Computed values

## non-crystalline InGaZnO4, In atom (with a share of the trapped electrons; neighbours O at 2.10, 2.14, 2.17 and 2.38 Å; nearest metal In at 2.80 Å; 2.7 Å from the defect) at interstitial H (charge -1; as a hydroxyl; nearest metals Zn at 2.2 Å, Ga at 2.4 Å, Ga at 2.6 Å, In at 2.7 Å and Ga at 3.1 Å)
LAK on r2SCAN geometries results
remark: such values missed their lab check, which had only other elements; a learned potential made the glass; the structure isn't a minimum in HSE06; metals trap two of the electrons, and in HSE06 such forms are almost never as stable as charge +1; includes a lasting rearrangement of the glass
¹¹⁵In quadrupolar coupling constant C_Q: -279 MHz
asymmetry parameter η of the electric field gradient tensor: 0.27